Simulation summary

Ti2Fe2Ir2AlGa (P-4m2); PBEsol (remark: doubtful: the gap is so narrow that the bands may be crossed or inverted); computed bandgap 0.04 eV
SrO2 (Pnma), +0.5% biaxial strain parallel to (010); PBEsol (remark: doubtful: the k-points may have missed a band edge, or a crossing of bands); average electron effective mass 1.12 m0
ordered Sn0.25Ge0.125Si0.625 (Cmm2); B3PW91; computed bandgap 1.13 eV
Ca2MoO4 (I4/mmm); r²SCAN-L; computed bandgap 0.00 eV
C2H2N4O12 (P2_1/c), -1.2% biaxial strain parallel to (010); DD-RSH-CAM; computed minimum direct energy gap 9.339 eV
FePd6Au (P4/mmm); EAM (force field); volume 14.6 A^3/atom
KIrSe2 (R-3m), using the KIrS2 cell parameters; HSE06; mean NN distance 2.601 Å; ⟨d⟩ from the Se site to its 3 NNs 2.458 Å
MnCo2Fe8 (C2/m); MACE-MPA-0 (machine-learned potential); wavenumber of the lowest-lying optical phonon at the Brillouin zone centre (negative if imaginary) 127.9 cm-1